Ti5O2, (001) thin film, about 8 Å thick, with V for the outermost Ti by r²SCAN => WF 3.3 eV